HfGe₂ [Cmcm, no. 63] / r2SCAN meta-GGA / magnetization M: 0.00 Bohr magnetons per atom
MoPo2 [P63/mmc] / r²SCAN+rVV10 / mass per unit volume: 10.20 g/cm^3 / decomposition energy ΔE_d (compound minus competing phases): 68 meV per atom / cohesive energy: 3.61 eV/atom
KHf₂₀Ta₆C₂₄Se₄(0 0 1) slab [P2/m, no. 10] / the study of adsorption in HSE06+D4 (starting from r²SCAN's structures) / ΔE_ads of O (HSE06-D4): 2.48 eV
KBa₃Sr₂Mn₆O₁₈ [P6₃/mcm, no. 193] / r2SCAN meta-GGA / modulus of rigidity: 76 GPa / Young's modulus E: 190 GPa